Calculated properties

In2Ga2AlN5 (No. 160) was studied in GFN1-xTB (tight binding) (remark: without LO-TO splitting), where its highest optical phonon frequency at Γ equals 519 cm⁻¹. Within MACE-MPA-0 (machine-learned potential), LaOF (P4/nmm) (on the lattice of PrOF) (remark: without LO-TO splitting) is found to have a highest optical phonon frequency at Γ of 493 cm⁻¹.